DFT results

rutile GeO₂(100) surface, 8.9 Å thick by DFT (PBEsol) -> ionisation energy 8.44 eV